Calculated properties

[r²SCAN] brannerite-type ZnV2O6 (C2/m): α_e = 3.48, polaron binding energy E_pol (electron) = 224 meV, polaron-renormalized electron effective mass = 8.9 m₀, polaron-renormalized hole effective mass = 2.8 m₀
[r²SCAN] Ca3B2S6 (C2/c, No. 15): α_e = 3.27, polaron binding energy E_pol (electron) = 116 meV, polaron-renormalized electron effective mass = 3.7 m₀